[LAK on r2SCAN geometries] In-Ga-O in the amorphous phase (In:Ga at. ratio 1:2), H on metal at an O vacancy holding one H (charge -1; with two electrons trapped on metals) (remark: such values missed their lab check, which had only other elements; a learned potential made the glass; some sites may ionize in a larger cell; most sites are probably less stable than at charge +1): mean magnitude of the ²H quadrupolar coupling constant C_Q over 5 sites = 0.072 MHz, ²H nuclear quadrupole coupling constant C_Q (absolute value, minimum over 5 sites) = 0.045 MHz, maximum magnitude of the ²H quadrupolar coupling constant C_Q over 5 sites = 0.087 MHz, variability (1 SD) in the magnitude of the ²H QCC (C_Q) across 5 sites = 0.020 MHz
[HSE06] wurtzite-structure ZnO containing 16.7 at.% lithium and 16.7 at.% indium relative to total cations, zero external stress, random alloy modelled by one Zn₃₂Li₈In₈O₄₈ SQS (remark: the same calculation in r2SCAN+rVV10 missed its lab check): ε_∞ perpendicular to c = 3.72, high-frequency relative permittivity ε_∞ along c = 3.78
[HSE06//r2SCAN+rVV10] initially clean Si(111)-(2×2) adatom–rest-atom surface after adsorption of 2.6 H atoms per nm², removal of one surface atom as SiH(g), 1.53 nm² supercell (remark: not checked against measurements; a rebuilt layer, which a real surface needn't reach; an upper bound): energy cost of removal at the easiest site found, with any ligands abstracted from the surface = 5.06 eV
[rev-vdW-DF2] SiH₂OC(CH₃)(CHC(CH₃)(O)) on the Si-terminated CoSi₂(111) surface: smallest bond length between O of the adsorbate and Si of the surface = 1.73 angstrom, smallest bond length between C of the adsorbate and Co of the surface = 2.28 angstrom, smallest bond length between C of the adsorbate and Si of the surface = 1.94 angstrom, smallest bond length between Si of the adsorbate and Co of the surface = 2.20 angstrom, shortest Si(adsorbate)–Si(surface) bond length = 2.54 angstrom, smallest bond length between H of the adsorbate and Si of the surface = 1.65 angstrom
[ωB97M-V/C-PCM//B3LYP-D4 with no outer waters] the aqueous equilibrium [Co(C2O4)(H2O)4] + C2O4²⁻ ⇌ [Co(C2O4)2(H2O)2]²⁻ + 2 H2O, ligand, in any protonation state: oxalate (remark: the same calculation in ωB97M-V/SMD missed its lab check): lg K for complex formation at 25 °C = 13.6
[r2SCAN] amorphous In-Ga oxide (In:Ga = 1:1), O atom (bonded to 1 In and 2 Ga; 3.41 Å from the defect) at an O vacancy (charge 0; the missing O was bonded to 3 In; nearest metals In at 1.7 Å, In at 1.9 Å, In at 2.6 Å, Ga at 3.4 Å and Ga at 3.5 Å) (remark: not checked against measurements; a learned potential made the glass; with the core hole its sign may differ): initial-state O 1s core-level binding energy shift relative to the O average in the defect-free film = 0.06 eV, O 1s BE shift (initial state only, same atom, defective minus pristine) = -0.03 eV
[harmonic transition-state theory on r2SCAN+rVV10//rev-vdW-DF2] the reaction Al(CH3)2ClF* → Al(CH3)2F* + Cl* on Al/Rh-terminated RhAl(110) (remark: the same calculation in rev-vdW-DF2 missed its lab check on barriers): log10 of the rate constant of the forward reaction in s⁻¹ at 200 °C = 8.1, log10 of the rate constant of the forward reaction in s⁻¹ at 300 °C = 8.9, log10 of the rate constant of the forward reaction in s⁻¹ at 400 °C = 9.5, 300 °C reverse rate constant per site at unit coverages, log10(k/s⁻¹) = 5.8
[ωB97M-V//r2SCAN+rVV10] bilayer-stepped 4H-SiC(0001), otherwise H-saturated, reaction F* + H* → HF(g) (recombinative desorption) at an atom of a step's edge and a top atom bonded to it (C-F and Si-H), 2.62 nm² supercell (remark: not checked against measurements): energy of reaction to the separated products = 1.44 eV, reaction energy ΔE before by-product desorption, products adsorbed = 0.89 eV, energy needed to release the adsorbed product into the gas phase = 0.55 eV
[rev-vdW-DF2] the reaction RuCl4* + B* → RuCl3* + BCl* on Ru(0001) (remark: this method missed its lab check; the saddle is only one stage's, and another may be higher; DFT didn't follow the whole path): E_a relative to separately adsorbed reactants = 0.64 eV
[HSE06] ZrSiO₄ [I4₁/amd, tetragonal], Naᵢ (remark: this charge state isn't settled): shortest Na–O bond length, q = -1 = 2.04 angstrom
[LAK on r2SCAN geometries] amorphous In-Zn oxide (In:Zn = 1:1), Zn atom (bonded to 4 O; 2.60 Å from the defect) at interstitial H (charge +1; as a hydroxyl; nearest metals In at 2.6 Å, Zn at 2.6 Å, In at 2.7 Å, In at 2.9 Å and In at 3.0 Å) (remark: such values missed their lab check; a learned potential made the glass; includes a lasting rearrangement of the glass): ⁶⁷Zn C_Q = -22.9 MHz
[r2SCAN+rVV10//rev-vdW-DF2] elementary step CH₃NH₂* → CH₃NH* + H* on β-Mo₂N(001) (Mo/N termination) (remark: the same calculation in rev-vdW-DF2 missed its lab check): barrier height from the adsorbed reactant to the transition state = 1.09 eV, transition-state energy referenced to the vapour-phase reactant = -0.48 eV
[optB88-vdW//rev-vdW-DF2] decomposition of adsorbed SiN(C(CH₃)(NCH₃))(CH₃) to adsorbed Me-amd and an adsorbed silicon atom on Rh(111), Me-amd: N,N'-dimethylacetamidinate (remark: not checked against measurements): reaction energy with each species adsorbed separately = -0.07 eV
[r2SCAN ΔSCF on r2SCAN+rVV10 geometries] bare amorphous InGaZnO4, Cl atom (bonded to Hf) of intact adsorbed HfCl4, coverage 0.86 per nm² (remark: its lab check passed, but had no case like this; one small patch, and a learned potential made the glass): binding energy E_b of the chlorine 2p3/2 level with respect to the vacuum level of the surface without adsorbates (calibrated to one measured line) = 204.26 eV
[B2GP-PLYP-D3(BJ)//ωB97X-D3(BJ)] gaseous RhCl(NH2), name: amidochlororhodium (remark: not checked against measurements; a ground state's spin is unsure; spin-contaminated): vertical ionization energy = 9.27 eV, vertical EA = 1.81 eV
[r2SCAN+rVV10] clean Ge(001)-2×1, reaction C2H4(g) → C2H4* (addition to dangling bonds; one C atom bonds to each site) at neighbouring atoms of two dimers in one row (bare Ge and bare Ge), 2.56 nm² cell (remark: this method missed its lab check on barriers): activation energy from the adsorbed state = 0.36 eV, transition state energy with respect to the isolated reactants = -0.38 eV, E_a,rev = 0.82 eV
[harmonic transition-state theory on rev-vdW-DF2] the reaction CH2NH2* → CHNH2* + H* on Hf/N-terminated HfN(100) (remark: this method missed its lab check on barriers; the program warned about an electronic state): log10 of the rate constant of the forward reaction in s⁻¹ at 200 °C = -1.3, log10 of the rate constant of the forward reaction in s⁻¹ at 300 °C = 1.3, log10 of the rate constant of the forward reaction in s⁻¹ at 400 °C = 3.2, 300 °C reverse rate constant per site at unit coverages, log10(k/s⁻¹) = 9.5
[harmonic transition-state theory on r2SCAN+rVV10//rev-vdW-DF2] Cl loss from SiCl₂I* to give SiClI* and Cl* on Si-terminated C49-TiSi₂(021) (a axis shortest, b axis longest) (remark: the same calculation in rev-vdW-DF2 missed its lab check on barriers; the surface itself rearranges; a bond is so stretched that an adsorbate may be little more than its pieces; the barrier may be far too high, as the path may not begin at the reactant's lowest pose): log10 of the rate constant of the forward reaction in s⁻¹ at 200 °C = 6.3, log10 of the rate constant of the forward reaction in s⁻¹ at 300 °C = 7.5, log10 of the rate constant of the forward reaction in s⁻¹ at 400 °C = 8.3
[PBEsol + harmonic transition-state theory on rescaled r2SCAN geometries and vibrations] TaN [P-6m2], F migration by the interstitial mechanism, in the fastest direction, along [001] (remark: not checked against measurements; a lower path may have been missed): log10 diffusivity (m²/s, T = 100 °C) = -49.5, log10 diffusivity (m²/s, T = 400 °C) = -30.1, log10 diffusivity (m²/s, T = 800 °C) = -21.1, effective activation energy of diffusivity, −k_B d(ln D)/d(1/T), at 400 °C = 3.23 eV, base-10 logarithm of the Arrhenius prefactor for diffusion in m²/s at 400 °C = -5.9
[HSE06 (partly with r2SCAN force constants) + T-matrix and Boltzmann transport] monoclinic ZrO₂ [P2₁/c, monoclinic], As(Zr), defects of charge -1 at 1×10²⁰ cm⁻³, no scattering by free electrons or holes, mean over crystal directions (remark: the same calculation in r2SCAN missed its lab check on dopants that give free carriers; the defect's scattering is probably a little low; the host's anharmonic force constants fit less well than usual): κ_lat(200 K) = 15.7 W/(m K), κ_lat(400 K) = 7.68 W/(m K), κ_lat(600 K) = 5.39 W/(m K)
[PBE0-D3(BJ)//ωB97X-D3(BJ)] the gas-phase dissociation ZrF2(OH) → ZrF(OH) + F (remark: not checked against measurements; a ground state's spin is unsure): energy required to break the bond at T = 0 K = 6.79 eV
[ωB97X-D3(BJ)] gaseous HfClBr2⁻, singlet, anion of: dibromochlorohafnium: interatomic distance d(Hf-Cl) = 2.375 angstrom, Hf–Br distance (center to ligand) = 2.530 angstrom, Br–Hf–Br interatomic angle = 122 degrees, Br–Hf–Cl interatomic angle = 119 degrees
[RPBE on rescaled r2SCAN geometries] Al₃Sc intermetallic [Pm-3m, cubic], I trapped at a vacancy of Sc, 3 Sc and 9 Al neighbouring I, after migration of one Al from its own sublattice to that of Sc, energy to create the vacancy included, I supplied by I2 gas, Sc removed to a pure Sc reservoir (remark: not checked against measurements): solution energy without ZPE correction = 5.23 eV, zero-point-corrected dissolution energy (zero-point term from r²SCAN) = 5.24 eV
[PBE0-D3(BJ)/SMD//B3LYP-D4 with no outer waters] binding of the CHO₂⁻ anion to [Co(H₂O)₆]²⁺ yielding [Co(CHO₂)(H₂O)₅]⁺ + H₂O in water, ligand, in any protonation state: formate (remark: the same calculation in ωB97M-V/SMD missed its lab check; the method's mean absolute error on like measurements is 8.8 log units): lg K for complex formation at 25 °C = 6.5